Calculations on the reaction Co(Me-amd)2* → Co(Me-amd)* + Me-amd* on Co/Si-terminated CoSi(100) precovered with 14.1 Si per nm² (1.56 nm² cell, Me-amd: N,N'-dimethylacetamidinate) with r2SCAN+rVV10//rev-vdW-DF2 (remark: the same calculation in rev-vdW-DF2 missed its lab check on clean surfaces' barriers; the barrier may be far too high, as the path may not begin at the reactant's lowest pose; the surface itself rearranges; the energy of spin polarization is rev-vdW-DF2's; the saddle is mainly another motion than the bond's breaking; the slab's lower magnetic state isn't used; may be bound too weakly, as this method favours another spin; DFT didn't follow the whole path) yield a saddle-point energy with respect to the gaseous reactant of -2.61 eV. With optB88-vdW//rev-vdW-DF2, we obtain for the reaction Rh(MeCp)(chd)* → Rh(MeCp)* + chd* on Rh(211) precovered with 1.7 (MeCp) per nm² (1.78 nm² cell, chd: 1,3-cyclohexadiene) (remark: the same calculation in rev-vdW-DF2 missed its lab check on clean surfaces' barriers; the layer has a lower arrangement that the search missed; DFT didn't follow the whole path) a saddle-point energy with respect to the gaseous reactant of -1.22 eV. Calculations on SiH3N(CH3)2* → SiH2N(CH3)2* + H* on the Ni-terminated δ-Ni2Si(100) surface (b < a < c setting) with 5.7 Cl/nm² preadsorbed (A = 1.05 nm²) with rev-vdW-DF2 (remark: this method missed its lab check on clean surfaces' barriers; the layer rearranges into a higher form than its reference, and a lower one may exist) yield a saddle-point energy with respect to the gaseous reactant of -1.71 eV and a transition-state energy relative to that on the clean surface, both referenced to the gas phase of 0.39 eV. Calculations on Cl loss from Si2Cl6* to give SiCl2SiCl3* and Cl* on the Si-terminated (10-12) facet of NbSi2 already carrying 5.2 Br adatoms per nm² (A = 1.53 nm²) with optB88-vdW//rev-vdW-DF2 (remark: the same calculation in rev-vdW-DF2 missed its lab check on clean surfaces' barriers; DFT didn't follow the whole path) yield a saddle-point energy with respect to the gaseous reactant of 0.23 eV. With r2SCAN+rVV10//rev-vdW-DF2, we obtain for the reaction AlH3(N(CH3)3)* → AlH3* + N(CH3)3* on Al-terminated Al3Ta(110) precovered with 5.7 I per nm² (A = 1.4 nm²) (remark: the same calculation in rev-vdW-DF2 missed its lab check on clean surfaces' barriers; the surface itself rearranges; the layer rearranges into a higher form than its reference, and a lower one may exist; only an estimate, as no saddle converged) a saddle-point energy with respect to the gaseous reactant of -0.47 eV. With optB88-vdW//rev-vdW-DF2, we obtain for the reaction SiHCl3* → SiHCl2* + Cl* on Si-terminated TaSi2(10-12) precovered with 7.9 Cl per nm² (1.53 nm² cell) (remark: the same calculation in rev-vdW-DF2 missed its lab check on clean surfaces' barriers; the layer has a lower arrangement that the search missed; the surface itself rearranges; counts from the reactant's rearranged layer; the top may be too high, as its layer is in a higher form than the reactant's; may include a further rebuilding of the surface) a saddle-point energy with respect to the gaseous reactant of 1.42 eV. Calculations on decomposition of adsorbed Ru(CH2CHCHCH2)(CO)3 to adsorbed Ru(CO)3 and adsorbed CH2CHCHCH2 on Ru(0001) with 10.1 preadsorbed O atoms per nm² (A = 1.59 nm²) with RPBE//rev-vdW-DF2 (remark: the barrier may be too high, as the path starts above the reactants' lowest state; only an estimate, as no saddle converged; the top lies below the separated reactants or products) yield a saddle-point energy with respect to the gaseous reactant of 0.94 eV and a transition-state energy relative to that on the clean surface, both referenced to the gas phase of 2.25 eV. Calculations on H2O* decomposition to OH* and H* on the (111) face of iridium carrying 3.1 acetylacetonate groups per square nanometer (1.61 nm² cell, acac: acetylacetonate) with rev-vdW-DF2 (remark: this method missed its lab check on clean surfaces' barriers; the layer has a lower arrangement that the search missed; the barrier may be too high, as the path starts above the reactants' lowest state; counts from the reactant's rearranged layer; the top may be too high, as its layer is in a higher form than the reactant's; the search may have missed a lower arrangement of the layer; any barrier to entering the layer is left out) yield a saddle-point energy with respect to the gaseous reactant of 0.04 eV.